Calculated properties

EuLaZn3In in P3m1
functional: r2SCAN
remark: without LO-TO splitting
highest-frequency Γ mode without LO–TO splitting: 182 cm-1

HgZn₂S₃ in R3m
functional: LDA
remark: doubtful: it includes the strain energy of another functional's geometry
formation energy per atom: -0.63 eV atom⁻¹

SrInGaSnO₆ in R3
functional: r2SCAN
remark: without LO-TO splitting
highest-frequency Γ mode without LO–TO splitting: 666 cm-1

MgRh₃B in Pm3̄m
functional: HSE06
remark: doubtful: it includes the strain energy of another functional's geometry
formation energy per atom: -0.55 eV atom⁻¹

InGaNSb in Pm, at the lattice parameters of InGaNAs
functional: PBEsol
mean density of states in a window of roughly ±0.2 eV centred on EF: 0.322 states/eV per atom

TiO2 in R3m, on the lattice of MoO2
functional: LDA
remark: without LO-TO splitting
highest-frequency Γ mode without LO–TO splitting: 748 cm-1
lab value: unstrained TiO2 (rutile, P42/mnm): highest zone-centre phonon = 826 cm⁻¹ (B2g, highest Raman-active mode)

carborundum in I2₁2₁2₁, (001) in-plane biaxial strain of +1%
functional: PBEsol
elastic strain energy: 1.969 meV/atom
half-trace of the in-plane stress tensor (compression negative): 2.939 GPa

chalcopyrite copper aluminum selenide, uniaxial [110] strain of +1.5%
functional: LC-ωPBE
lowest Γ-point phonon frequency excluding acoustic modes (imaginary reported as negative): 67.29 cm-1